DFT results

rutile zinc(II) fluoride (space group P4_2/mnm, #136) was studied in B3LYP, where its incompressibility equals 104 GPa. When ZnF2 (P42/mnm) is measured, the bulk modulus is 109.57 GPa (rutile, 298 K, isothermal, Hill average of single-crystal constants, ultrasonic pulse).